Calculated properties

According to PBEsol+DMFT, a neutral Fe-on-Al antisite defect (Fe$_\text{Al}$) in Al1 Fe1 Ru2 (#123) (32-site supercell) has a largest lasting moment of a d shell in the paramagnet of 2.582 μB and a largest instantaneous moment of a d shell of 2.832 μB.
At the HISS level, Cd substituting for Ga in a sheet of HgGaTeI (1 in 9) (remark: doubtful) shows an ionization energy of 6.03 eV.